At the GGA-PBE level, rhombohedral MoMn2Ni (R-3m) shows a length of lattice vector a of 5.152 angstrom and a unit-cell edge length c of 19.00 angstrom.